Simulation summary

| compound | system | theory | remark | O 1s binding energy shift in the initial-state approximation, relative to the O mean in the pristine film [eV] | initial-state chemical shift of the O 1s XPS binding energy from the same atom's defect-free value [eV] |
|---|---|---|---|---|---|
| amorphous InGaZnO_x (In/Ga/Zn molar ratio 1/4/1) | O atom (bonded to 3 Ga; 3.54 Å from the defect) at an O vacancy (charge 0; the missing O was bonded to 3 Ga; nearest metals Ga at 1.2 Å, Ga at 1.7 Å, Ga at 3.0 Å, Zn at 3.1 Å and Ga at 3.5 Å) | r2SCAN | not checked against measurements; a learned potential made the glass; with the core hole its sign may differ | 0.08 | -0.13 |
| amorphous InZnO_x (In/Zn = 5/1) | O atom (bonded to 4 In; 3.55 Å from the defect) (the lower in shift of 2 such) at interstitial H (charge -1; as H on metal; nearest metals In at 1.8 Å, Zn at 1.9 Å, In at 2.8 Å, Zn at 2.9 Å and In at 2.9 Å) | r2SCAN | not checked against measurements; a learned potential made the glass; usually not the lowest form at this charge; without the cell's charged background, about 0.2 eV higher per unit of positive charge; with the core hole its sign may differ | -0.09 | 0.01 |
| amorphous In-Ga-Zn oxide (In:Ga:Zn = 2:1:1) | O atom (bonded to 3 In and 1 Ga; 3.22 Å from the defect) at an O vacancy (charge 0; the missing O was bonded to 3 In and 1 Zn; nearest metals In at 1.8 Å, Zn at 2.1 Å, In at 2.3 Å, In at 2.3 Å and Ga at 3.3 Å) | r2SCAN | not checked against measurements; a learned potential made the glass; with the core hole its sign may differ | 0.10 | 0.20 |
| amorphous InZnO_x (In/Zn = 2/1) | O atom (bonded to 3 In and 1 Zn; 3.79 Å from the defect) at interstitial H (charge -1; as H on metal; nearest metals In at 1.8 Å, In at 1.9 Å, In at 3.0 Å, In at 3.4 Å and Zn at 3.7 Å) | r2SCAN | not checked against measurements; a learned potential made the glass; usually not the lowest form at this charge; includes a lasting rearrangement of the glass; without the cell's charged background, about 0.2 eV higher per unit of positive charge; with the core hole its sign may differ | -0.14 | 0.12 |
| amorphous Ga-Zn oxide (Ga:Zn = 2:1) | O atom (bonded to 3 Ga and 1 Zn; 3.36 Å from the defect) at interstitial H (charge -1; as H on metal; nearest metals Ga at 1.6 Å, Zn at 1.8 Å, Ga at 3.0 Å, Ga at 3.1 Å and Ga at 3.2 Å) | r2SCAN | not checked against measurements; a learned potential made the glass; usually not the lowest form at this charge; includes a lasting rearrangement of the glass; without the cell's charged background, about 0.2 eV higher per unit of positive charge; with the core hole its sign may differ | 0.32 | -0.12 |
| amorphous InZnO_x (In/Zn = 1/1) | O atom (bonded to 2 In and 2 Zn; 3.63 Å from the defect) at an O vacancy holding one H (charge +1; as H on metal; the missing O was bonded to 1 In and 2 Zn; nearest metals Zn at 1.8 Å, In at 2.1 Å, Zn at 2.4 Å, Zn at 3.4 Å and Zn at 3.5 Å) | r2SCAN | not checked against measurements; a learned potential made the glass; the structure isn't a minimum in HSE06; without the cell's charged background, about 0.2 eV higher per unit of positive charge; with the core hole its sign may differ | 0.60 | 0.21 |
| amorphous In-Ga oxide (In:Ga = 1:2) | O atom (bonded to 1 In and 3 Ga; 2.52 Å from the defect) at an O vacancy holding two H (charge +2; as one H on metal and a hydroxyl; the missing O was bonded to 1 In and 2 Ga; nearest metals Ga at 1.9 Å, In at 2.2 Å, Ga at 2.5 Å, Ga at 2.8 Å and Ga at 3.6 Å) | r2SCAN | not checked against measurements; a learned potential made the glass; without the cell's charged background, about 0.2 eV higher per unit of positive charge; with the core hole its sign may differ | 0.36 | 0.30 |
| amorphous In-Ga-Zn oxide (In:Ga:Zn = 4:1:1) | O atom (bonded to 2 In and 2 Ga; 2.45 Å from the defect) at an O vacancy with one H 4.1 Å away (charge -1; as H on metal; the missing O was bonded to 3 In and 1 Ga; the metals nearest to the vacant site are In at 1.6 Å, In at 1.7 Å, In at 2.5 Å, In at 3.3 Å and In at 3.4 Å) | r2SCAN | not checked against measurements; a learned potential made the glass; it may ionize in a larger cell; metals trap two of the electrons, and in HSE06 such forms are almost never as stable as charge +1; without the cell's charged background, about 0.2 eV higher per unit of positive charge; with the core hole its sign may differ | 0.17 | -0.42 |
| amorphous InGaZnO<sub>4</sub> with a low mass density of 5.24 g cm⁻³ | O atom (bonded to 3 In and 1 Zn; to 2 In and 2 Zn without the defect; 2.54 Å from the defect) at an O vacancy with one H 4.2 Å away (charge -1; as H on metal; the missing O was bonded to 2 In and 1 Zn; the metals nearest to the vacant site are In at 1.6 Å, In at 1.8 Å, Zn at 2.2 Å, Zn at 2.6 Å and In at 3.4 Å) | r2SCAN | not checked against measurements; a learned potential made the glass; metals trap two of the electrons, and in HSE06 such forms are almost never as stable as charge +1; without the cell's charged background, about 0.2 eV higher per unit of positive charge; with the core hole its sign may differ | 0.01 | 0.31 |
| amorphous InGaO_x (In/Ga = 1/5) | O atom (bonded to 3 Ga; to 2 Ga without the defect; 3.94 Å from the defect) at interstitial H (charge +1; as a hydroxyl; nearest metals Ga at 2.3 Å, Ga at 2.5 Å, Ga at 2.6 Å, Ga at 3.0 Å and Ga at 3.2 Å) | r2SCAN | not checked against measurements; a learned potential made the glass; without the cell's charged background, about 0.2 eV higher per unit of positive charge; with the core hole its sign may differ | -0.94 | 0.55 |
| amorphous InZnO_x (In/Zn = 1/2) | O atom (bonded to 2 In and 2 Zn; 3.40 Å from the defect) at interstitial H (charge -1; as a hydroxyl; nearest metals In at 2.4 Å, Zn at 2.5 Å, Zn at 2.5 Å, In at 2.6 Å and Zn at 3.4 Å) | r2SCAN | not checked against measurements; a learned potential made the glass; it may ionize in a larger cell; metals trap two of the electrons, and in HSE06 such forms are almost never as stable as charge +1; without the cell's charged background, about 0.2 eV higher per unit of positive charge; with the core hole its sign may differ | 0.04 | 0.00 |
| amorphous InGaZnO_x (In/Ga/Zn molar ratio 1/2/1) | O atom (bonded to 1 In and 2 Ga; 3.01 Å from the defect) at an O vacancy holding two H (charge +2; as one H on metal and a hydroxyl; the missing O was bonded to 1 In, 1 Ga and 1 Zn; nearest metals Zn at 1.9 Å, Ga at 2.1 Å, In at 2.9 Å, Ga at 3.3 Å and Ga at 3.3 Å) | r2SCAN | not checked against measurements; a learned potential made the glass; without the cell's charged background, about 0.2 eV higher per unit of positive charge; with the core hole its sign may differ | 0.76 | 0.19 |